Computed values

[G0W0 from r²SCAN] CaMg2N2 [P-3m1, No. 164]: theoretical smallest vertical QP gap minus fundamental QP gap (G₀W₀ without e–h interaction) = 0.00 eV
[r²SCAN, from the optical spectrum] YRh2Si [P63/mmc, No. 194]: plasma frequency of the conduction electrons = 3.23 eV
[r²SCAN+rVV10] Y2CuGe3 [P6/mmm]: density = 6.45 g cm⁻³, energy relative to the most stable decomposition products = 33 meV atom⁻¹, E_coh = 4.91 eV per atom, DOS at E_F = 0.35 per eV per atom
[r²SCAN] LaIrCu [Pnma], (001) surface: surface energy γ = 1.2 J/m2